Calculated properties

| compound | case | theory | remark | hole capture cross section by direct multiphonon emission at room temperature for the defect in charge state -1 [cm²] |
|---|---|---|---|---|
| gallium nitride | Al substituting for Ga complexed with Be substituting for Ga, total magnetic moment 1 μB for q = 0 and 0 μB for q = -1 | HISS + one-dimensional multiphonon theory with HSE06 coupling | from an extrapolated curve; other routes probably dominate; such values missed their lab check badly, and real capture can be far faster | 5.5e-17 |